Compound	Symmetry	Case	Theory	Remark	Spin-up minus spin-down p occupation in the atom's PAW sphere [electrons]
wurtzite zinc oxide	P6_3mc	iridium substitutional on zinc (IrZn), charge +2, spin 1/2, about Cs symmetry, nucleus: O with 1 Ir at 1.94 Å and 3 Zn at 2.01 to 2.10 Å, 1.94 Å from the atom with the most spin, mean of 2 alike	HSE06	sensitive to the k-mesh	0.080
alpha-quartz silica	-	tin substitutional on silicon next to a sulfur substitutional on oxygen (SnSi–SO), charge -1, spin 1/2, about C1 symmetry, nucleus: O with 2 Si at 1.60 to 1.62 Å, 4.34 Å from the atom with the most spin	HSE06	-	0.005
rutile tin dioxide	P4_2/mnm	aluminum substitutional on tin next to an aluminum substitutional on tin (AlSn–AlSn), charge -1, spin 1/2, about Cs symmetry, nucleus: O with 1 Al at 1.97 Å and 2 Sn at 2.07 to 2.08 Å, 2.79 Å from the atom with the most spin, mean of 2 alike	HSE06	-	0.019
beta-silicon nitride	-	titanium substitutional on silicon next to a carbon substitutional on silicon (TiSi–CSi), charge +1, spin 1/2, about C1 symmetry, nucleus: N with 2 Si at 1.72 Å, with the most spin	HSE06	-	0.508
2H-aluminum nitride	-	cobalt substitutional on aluminum (CoAl), charge 0, spin 2, about Cs symmetry, nucleus: N with 3 Al at 1.88 to 1.91 Å and 1 Co at 1.93 Å, 1.93 Å from the atom with the most spin, mean of 3 alike	HSE06	-	0.127
zircon-type hafnium silicate	-	nickel substitutional on hafnium (NiHf), charge 0, spin 1, about C1 symmetry, nucleus: O with 1 Si at 1.61 Å, 1 Ni at 2.04 Å and 1 Hf at 2.21 Å, 2.04 Å from the atom with the most spin	HSE06	-	0.024
C-type yttrium oxide	-	zirconium substitutional on yttrium next to a calcium substitutional on yttrium (ZrY–CaY), charge -1, spin 1/2, on the Y site with 6 O at a mean 2.28 Å and the Y site with 6 O at a mean 2.28 Å, about C1 symmetry, nucleus: O with 1 Zr at 2.17 Å, 2 Y at 2.26 to 2.35 Å and 1 Ca at 2.44 Å, 2.17 Å from the atom with the most spin	HSE06	-	0.007
monoclinic zirconia	P2_1/c	oxygen self-interstitial next to a titanium substitutional on zirconium (O_i–Ti_Zr), charge +1, spin 1/2, about C1 symmetry, nucleus: O with 3 Zr at 2.05 to 2.15 Å and 1 O at 2.36 Å, 2.36 Å from the atom with the most spin	HSE06	-	0.070